DFT results

Calculations on Pt5Se2S2 [Pc] with r2SCAN meta-GGA yield a mean Se–neighbor distance (4 nearest neighbors) of 2.485 angstrom and a mean S–neighbor distance (4 nearest neighbors) of 2.420 angstrom.
With HSE06 hybrid DFT, we obtain for ordered PtSe₀.₇₅S₀.₂₅ [P1̄] a mean Se–neighbor distance (4 nearest neighbors) of 2.445 angstrom.
Calculations on ordered Cu₂ZnGeS₂Te₁.₅Se₀.₅ [P1] with HSE06 hybrid DFT yield a mean Se–neighbor distance (4 nearest neighbors) of 2.476 angstrom.
Calculations on Mg5STe3Se [Cm] with HSE06 hybrid DFT yield a mean Se–neighbor distance (4 nearest neighbors) of 2.595 angstrom and a mean Te–neighbor distance (4 nearest neighbors) of 2.776 angstrom.
With DFT (PBEsol), we obtain for TaCu₂LiSe₃S [Cm] a mean Se–neighbor distance (4 nearest neighbors) of 2.483 angstrom and a mean S–neighbor distance (4 nearest neighbors) of 2.340 angstrom.
With DFT (PBEsol), we obtain for GaCd₂LiSe₂S₂ [Fmm2] a mean Se–neighbor distance (4 nearest neighbors) of 2.546 angstrom.
Calculations on GaLiSeS [I2₁2₁2₁] with HSE06 hybrid DFT yield a mean Se–neighbor distance (4 nearest neighbors) of 2.467 angstrom.
With r2SCAN meta-GGA, we obtain for ordered Cu₂ZnSnSe₁.₅S₀.₅Te₂ [Cm] a mean Se–neighbor distance (4 nearest neighbors) of 2.504 angstrom and a mean S–neighbor distance (4 nearest neighbors) of 2.379 angstrom.
With HSE06 hybrid DFT, we obtain for Zn₂Cd₃MgTe₅Se [Cm] a mean Se–neighbor distance (4 nearest neighbors) of 2.606 angstrom and a mean Te–neighbor distance (4 nearest neighbors) of 2.777 angstrom.
Calculations on ordered LiIn₂BiSe₁.₅S₀.₅ [C2] with r2SCAN meta-GGA yield a mean Se–neighbor distance (4 nearest neighbors) of 2.623 angstrom and a mean S–neighbor distance (4 nearest neighbors) of 2.510 angstrom.
Calculations on Cu2ZnIn2Se2S3 [Cm] with r2SCAN meta-GGA yield a mean Se–neighbor distance (4 nearest neighbors) of 2.486 angstrom and a mean S–neighbor distance (4 nearest neighbors) of 2.405 angstrom.
With r2SCAN meta-GGA, we obtain for In₂ZnCu₂Se₄S [Cm] a mean Se–neighbor distance (4 nearest neighbors) of 2.508 angstrom and a mean S–neighbor distance (4 nearest neighbors) of 2.397 angstrom.